{"formula": "Y2ScNbO7", "sg": "Cm", "xc": "GGA-PBE", "shortest O–neighbor distance in the first coordination shell [Å]": 1.826, "longest O bond length in the first coordination shell [Å]": 2.320}
{"formula": "WMoO6", "sg": "Cmm2", "xc": "revTPSS", "remark": "doubtful", "hole effective mass (harmonic mean over directions) [mₑ]": 1.645}
{"formula": "TaTiCN", "sg": "P4/mmm", "case": "+5.4% shear strain between [001] and [100]", "xc": "GGA-PBE", "DOS within ~0.2 eV of E_F [states/eV per atom]": 0.351, "avg. Fermi velocity v_F [10⁵ m/s]": 7.778, "strain energy [meV/atom]": 15.14, "shear stress [GPa]": 8.707}
{"formula": "ordered Sr0.5Ca0.5Mo0.5W0.5O4", "sg": "I-4", "case": "+2% biaxial strain in the (001) plane", "xc": "GGA-PBE", "lattice constant a [Å]": 5.511, "lattice parameter c [Å]": 11.64, "crystal density [g/cm³]": 5.030, "⟨d_NN⟩ [Å]": 1.921, "shortest Sr–neighbor distance in the first coordination shell [Å]": 2.567, "longest Sr bond length in the first coordination shell [Å]": 2.683}